r2SCAN on HSE06 geometries gives a Zr vacancy in zirconium(IV) silicate [I4$_1$/amd] (charge -1, spin 1/2, about C1 symmetry, nucleus: Zr with 8 O at 1.98 to 2.38 Å, 2.38 Å from the atom with the most spin) (remark: this charge is never the stable one; the state is in doubt) an e²qQ/h (⁹¹Zr) of -46.9 MHz and a Voronoi spin population of the atom of -0.009 electrons.
rev-vdW-DF2//r2SCAN+rVV10 predicts that WF$_6$ adsorption complex on hydroxylated α-Al$_2$O$_3$(0001) (5.1 terminal OH/nm², 5.1 bridging OH/nm²) (coverage 0.73 per nm², reacted: WOF6 (with O from the surface, on Al)) (remark: not checked against measurements; other products may be lower) has a reaction energy for chemisorption from the gas, with reaction at the surface (negative = exothermic) of -1.24 eV.
hybrid DFT (HSE06) predicts that a pair made of Mg incorporated on the In sublattice and Si incorporated on the In sublattice in bixbyite diindium trioxide (charge +1, spin 1/2, on the In site with 6 O at a mean 2.18 Å and the In site with 6 O at a mean 2.19 Å, about C1 symmetry, nucleus: In with 6 O at 2.13 to 2.34 Å, 2.13 Å from the atom with the most spin) (remark: a lower, rearranged state exists; the isotropic part lacks core polarization) has an A$_{iso}$(¹¹⁵In) of -126 MHz and a ¹¹⁵In dipolar hyperfine coupling T (A∥ = A$_{iso}$ + 2T) of -2.80 MHz.
DFT (r2SCAN) gives a Ga atom (bonded to 4 O; 3.42 Å from the defect) at an O vacancy holding two H (charge +2; as one H on metal and a hydroxyl; the missing O was bonded to 2 In and 2 Ga; nearest metals Ga at 2.0 Å, In at 2.3 Å, Ga at 2.3 Å, In at 3.0 Å and In at 3.3 Å) in non-crystalline In-Ga oxide of metal composition In:Ga = 1:1 (remark: such values missed their lab check; a learned potential made the glass) a nuclear quadrupole coupling constant C_Q of ⁷¹Ga of -16.1 MHz and a quadrupole asymmetry parameter η of 0.80.